the reaction Ta(NH3)Br2* → TaBr2* + NH3* on N-terminated ε-TaN(10-11)
functional: optB88-vdW//rev-vdW-DF2
remark: this method puts whole depositions too far uphill
ΔE_rxn (species adsorbed separately): -0.36 eV

a-SiO₂ slab with 4.1 surface OH per nm², reaction [C2H3O2]* + Hf(MeCp)2Me2 → Me* + [C2H3O2]Hf(MeCp)2Me (Hf(MeCp)2Me2 = dimethylbis(methylcyclopentadienyl)hafnium) at a full inhibitor layer of acetic acid (bound by AcOH + OH* → C2H3O2* + H2O; 3.4 per nm²), 1.45 nm² surface unit cell
functional: rev-vdW-DF2//r²SCAN+rVV10
remark: not checked against measurements; one patch of a glass that a learned potential made; the separated products may be too high; the slab has a lower form
ΔE_rxn (separated reactants → separated products): -0.44 eV

decomposition of surface-bound SiCl₃CH₃ to surface-bound SiCl₂CH₃ and chlorine adatom on W(110)
functional: optB88-vdW//rev-vdW-DF2
remark: not checked against measurements
ΔE_rxn (species adsorbed separately): -2.30 eV

a-Al₂O₃ slab with 7.2 surface OH per nm², reaction [C5H7O2]* + Ru(tmm)(CO)3 → [C5H7O2]Ru(tmm)(CO)2* + CO (Ru(tmm)(CO)3 = tricarbonyl(trimethylenemethane)ruthenium) at a full inhibitor layer of acetylacetone (enol) (bound by Hacac + OH* → C5H7O2* + H2O; 3.6 per nm²), 1.11 nm² surface unit cell
functional: rev-vdW-DF2//r²SCAN+rVV10
remark: not checked against measurements; one patch of a glass that a learned potential made; the slab has a lower form
reaction energy with the products still adsorbed, referenced to the separated reactants: 1.11 eV
ΔE_rxn (separated reactants → separated products): 1.13 eV

fragmentation of surface-bound SiH₂OCH₃ into CH₃O and SiH₂ adsorbates on ZrSi₂(021) (Si as the terminating layer, unit cell edges c < a < b)
functional: optB88-vdW//rev-vdW-DF2
remark: not checked against measurements
ΔE_rxn (species adsorbed separately): -0.32 eV

the reaction Si3H8* → SiH3SiH2* + SiH3* on Si-terminated TaSi2(10-12)
functional: optB88-vdW//rev-vdW-DF2
remark: not checked against measurements
ΔE_rxn (species adsorbed separately): -1.01 eV

bare Pt(111), reaction MoO2Cl2 → MoO2Cl* + Cl* at a full inhibitor layer of ethanol (bound by EtOH → C2H5O* + ½ H2; 4.2 per nm²), less one molecule per cell,, 1.67 nm² cell
functional: r²SCAN+rVV10
remark: not checked against measurements
reaction energy with the products still adsorbed, referenced to the separated reactants: -1.35 eV

dissociation of SiH₂Cl₂* into SiH₂Cl* and Cl* on the Si-terminated HfSi(210) surface (lattice parameters b < c < a)
functional: optB88-vdW//rev-vdW-DF2
remark: not checked against measurements
ΔE_rxn (species adsorbed separately): -0.59 eV

reaction CH* → C* + H* on Si-terminated tetragonal MoSi2(112)
functional: RPBE//rev-vdW-DF2
remark: not checked against measurements; the surface itself rearranges
ΔE_rxn (species adsorbed separately): 0.94 eV

reaction MoHCp2* → MoH(Cp)* + (Cp)* on Mo(321)
functional: optB88-vdW//rev-vdW-DF2
remark: this method puts whole depositions too far uphill
ΔE_rxn (species adsorbed separately): -0.72 eV

reaction Ti(CH3C(CH2)CH3)CpCl2* → TiCpCl2* + CH3C(CH2)CH3* on Al-terminated γ-TiAl(110)
functional: r²SCAN+rVV10//rev-vdW-DF2
remark: this method puts whole depositions too far uphill; the energy of spin polarization is rev-vdW-DF2's; the slab's lower magnetic state isn't used
ΔE_rxn (species adsorbed separately): -1.00 eV

decomposition of surface-bound CHC to surface-bound C2 and hydrogen adatom on Ru(0001)
functional: r²SCAN+rVV10//rev-vdW-DF2
remark: not checked against measurements
ΔE_rxn (species adsorbed separately): 0.42 eV

otherwise clean Si(001)-2×1, with one C atom just under the site, reaction H* + H* → H2(g) (recombinative desorption) at the two atoms of one dimer (Si-H and Si-H), 2.36 nm² cell
functional: rev-vdW-DF2//r²SCAN+rVV10
remark: not checked against measurements
net reaction energy to the desorbed, separated products: 1.99 eV
pre-desorption reaction energy (to adsorbed products): 1.92 eV
E_des of the gaseous product: 0.07 eV

conversion of the SiCl₂OC(CH₃)(CHC(CH₃)(O)) adsorbate to acetylacetonate and SiCl₂ adspecies at the Si-terminated (011) surface of the MnP-type phase of RhSi (unit cell with b < a < c), acac: acetylacetonate
functional: RPBE//rev-vdW-DF2
remark: not checked against measurements
ΔE_rxn (species adsorbed separately): 0.32 eV

otherwise H-saturated Si(001)(2×1), reaction SiH2CH3* → SiH* + CH4(g) (elimination from an adsorbed fragment; the group's CH3 leaves with one of its own H atoms) at the two atoms of one dimer (Ge-SiH2CH3 and Ge-H), surface cell area 2.36 nm²
functional: rev-vdW-DF2//r²SCAN+rVV10
remark: not checked against measurements
net reaction energy to the desorbed, separated products: 1.58 eV
pre-desorption reaction energy (to adsorbed products): 1.47 eV
E_des of the gaseous product: 0.11 eV

OH- and NH-terminated β-Si₃N₄(0001) (6.0 OH/nm², 6.0 NH/nm²), reaction C4H12NOSi* + H* → C4H13NOSi at a full inhibitor layer of bis(dimethylamino)dimethylsilane (bound by SiMe2(NMe2)2 + H* → SiC4H12N* + C2H7N; 2.0 per nm²), 1.50 nm² surface unit cell
functional: r²SCAN+rVV10
remark: this method missed its lab check on layers' densities and losses; the product isn't quite the equation's; the slab has a lower form
ΔEr (gaseous product desorbed): 4.50 eV

the reaction SiHCH3* → CH3* + SiH* on Ru/Si-terminated CsCl-type RuSi(110)
functional: r²SCAN+rVV10//rev-vdW-DF2
remark: not checked against measurements
ΔE_rxn (species adsorbed separately): 0.99 eV

the reaction Al(C2H5)I* → Al(C2H5)* + I* on Al/Sc-terminated Al3Sc(111)
functional: optB88-vdW//rev-vdW-DF2
remark: this method puts whole depositions too far uphill
ΔE_rxn (species adsorbed separately): -0.10 eV

clean GaAs(001)-c(4×4)β, strained by −3.0% in its plane, reaction 2 As (top layer) → As2(g) + a dimer vacancy (desorption of a group V dimer) at the two atoms of one dimer (bare As and bare As), the dimer is the middle one of its block, 1.20 nm² cell
functional: r²SCAN+rVV10
remark: not checked against measurements; for the first to leave a perfect terrace
net reaction energy to the desorbed, separated products: 4.90 eV

Si(111) terminated with one H per outermost Si atom, etch step (*Si)GeI3 + I(g) → *Si• + GeI4(g) (I• breaking the last Ge-Si back bond, from the Ge side), surface unit cell of 1.15 nm²
functional: r²SCAN+rVV10
remark: not checked against measurements; without the halogen atom's spin-orbit coupling
ΔE_rxn (separated reactants → separated products): -0.02 eV

hydrogen-passivated germanium (001) 2×1 surface at −3.0% strain parallel to the surface, reaction H* + H* → H2(g) (recombinative desorption) at the two atoms of one dimer (Ge-H and Ge-H), surface cell area 2.41 nm²
functional: HSE06-D3(BJ)//r²SCAN+rVV10 with a ωB97M-V cluster correction
remark: not checked against measurements
net reaction energy to the desorbed, separated products: 1.48 eV
pre-desorption reaction energy (to adsorbed products): 1.38 eV
E_des of the gaseous product: 0.10 eV

loss of chlorine from Al(N(CH₃)₂)2Cl* to form Al(N(CH₃)₂)2* and Cl* on aluminum-terminated RuAl(100)
functional: RPBE//rev-vdW-DF2
remark: this method puts whole depositions too far uphill
ΔE_rxn (species adsorbed separately): 0.31 eV

clean Si(001)-2x1, reaction Sb (second layer) + Si (top layer) → Sb (top layer) + Si (second layer) (direct exchange between the top two layers; the two bonded atoms swap places directly, with no adatom or vacancy to help), surface cell area 2.36 nm²
functional: rev-vdW-DF2//r²SCAN+rVV10
remark: not checked against measurements; a bare dimer is flat rather than buckled in some state
energy of reaction: -1.08 eV

the reaction SiBrI3* → SiBrI2* + I* on Si-terminated tetragonal WSi2(112)
functional: rev-vdW-DF2
remark: not checked against measurements; an adsorbate has partly split
ΔE_rxn (species adsorbed separately): -0.41 eV

the reaction CH2CC* → CH2C* + C* on Al-terminated Al3Ti(110)
functional: rev-vdW-DF2
remark: not checked against measurements
ΔE_rxn (species adsorbed separately): 0.49 eV

CH₃CH₂CH* → CH₃CH₂C* + H* on the Si-terminated Mo₃Si(110) surface
functional: optB88-vdW//rev-vdW-DF2
remark: not checked against measurements
ΔE_rxn (species adsorbed separately): 0.31 eV

reaction Ni(tmeda)Cl* → NiCl* + tmeda* on Al/Ni-terminated NiAl(110), tmeda: tetramethylethylenediamine
functional: r²SCAN+rVV10//rev-vdW-DF2
remark: this method puts whole depositions too far uphill
ΔE_rxn (species adsorbed separately): 0.41 eV

reaction SiF* + H* → HF* + Si* on Ni/Si-terminated NiSi(010) (axes b < a < c)
functional: RPBE//rev-vdW-DF2
remark: not checked against measurements
ΔE_rxn (species adsorbed separately): 1.76 eV

the reaction SiH2Cl2* → SiH2Cl* + Cl* on Si/Ti-terminated C54-TiSi2(131) (axes a < b < c)
functional: optB88-vdW//rev-vdW-DF2
remark: not checked against measurements
ΔE_rxn (species adsorbed separately): -1.16 eV

CH₃I* ⟶ CH₃* + I* at the Si-terminated (011) facet of IrSi (lattice constants b < a < c)
functional: RPBE//rev-vdW-DF2
remark: not checked against measurements
ΔE_rxn (species adsorbed separately): -1.79 eV

decomposition of surface-bound CH₃NHC to surface-bound CH₃NC and hydrogen adatom on Co(0001)
functional: RPBE//rev-vdW-DF2
remark: not checked against measurements
ΔE_rxn (species adsorbed separately): 0.09 eV

BSG oxide with a 4:15 B-to-Si atomic ratio (simulation cell Si₃₀B₈O₇₂), reaction B-O + H2O → B-OH + H-O of one molecule with one B-O bond, at one 1.37 Å bond of the attacked BO3 unit, selected for low transition-state energy, the leaving O bridging 1 B and 1 Si at an angle of 124°
functional: PBE0-D3(BJ) on r²SCAN+rVV10 geometries
remark: the same calculation in r2SCAN+rVV10 missed its lab check on reaction energies; the glass is a bond-switching model
ΔEr with respect to the isolated gas molecule and the empty glass host (exothermic if < 0): -0.61 eV